According to LDA, tetragonal Co4AgCu3 (I4/mmm) (+2.4% strain applied along the [001] axis) has a net spin moment of 0.90 Bohr magnetons per atom.